{"compound": "RaSnS2 (radium tin sulfide)", "space_group": "C2/m", "method": "r2SCAN+rVV10", "computed least direct gap [eV]": 1.49}
{"compound": "intermetallic HfTi4Ta", "space_group": "P6/mmm", "method": "PBEsol, fully quasi-harmonic", "mean linear thermal expansion at 300 K in the full quasi-harmonic approximation by PBEsol [10⁻⁶/K]": 7.8}
{"compound": "Na2PdSe2 (sodium palladium selenide)", "space_group": "Cmcm", "method": "DFT-r2SCAN", "density [g/cm³]": 4.46, "cohesive energy [eV/atom]": 3.21}
{"compound": "GaTeI", "space_group": "Pnnm", "method": "HSE06+D3", "volume [Å³/atom]": 32.7}
{"compound": "HfSbTe", "space_group": "Immm", "method": "DFT-r2SCAN", "computed band gap [eV]": 0.00}
{"compound": "BeAuScS3 (beryllium gold scandium sulfide)", "space_group": "P6_3mc", "system": "temperature: 300", "method": "Boltzmann equation in PET-OMAD, on a structure that the potential relaxed and DFT didn't", "mean lattice thermal conductivity at 300 K by the Boltzmann equation in a learned potential [W/(m K)]": 7.56, "lattice thermal conductivity in its best direction at 300 K by the Boltzmann equation in a learned potential [W/(m K)]": 7.91, "lattice thermal conductivity in its worst direction at 300 K by the Boltzmann equation in a learned potential [W/(m K)]": 6.85, "ratio of the best direction's lattice thermal conductivity to the worst's at 300 K by the Boltzmann equation in a learned potential": 1.16, "mean lattice thermal conductivity with one isotope of each element at 300 K by the Boltzmann equation in a learned potential [W/(m K)]": 7.63, "mean width of the phonons, as a share of their frequency, at 300 K by the Boltzmann equation in a learned potential [%]": 2.4}
{"compound": "intermetallic NiPd2Be3", "space_group": "P4/mmm", "method": "DFT-r2SCAN", "formation energy [eV/atom]": -0.52}
{"compound": "SrAl2Te4", "space_group": "I422", "method": "G0W0 with spin-orbit coupling", "computed band gap [eV]": 2.55}